{"compound": "zinc blende ZnO with Sn on 4.17% of the cation sites and compensating vacancies on 4.17% of the cation sites", "system": "stress-free, one quasi-random Zn44Sn2O48 cell", "method": "r2SCAN+rVV10", "CN_eff(Sn)": 3.9, "average length of bonds to Sn [Å]": 1.970, "CN_eff(Zn)": 4.0, "average length of bonds to Zn [Å]": 1.963, "CN_eff(O)": 3.8, "average length of bonds to O [Å]": 1.964}